DFT results

With SevenNet-0 (machine-learned potential), we obtain for RuCoPtNi (space group P4mm) a volume per atom of 12.6 Å³/atom. With DFT-PBEsol, we obtain for Li substituting for Mg in Mg3Sc (space group Pm-3m) (1 in 24) a density of states N(E) averaged over approximately EF ± 0.4 eV of 0.876 states/eV per atom.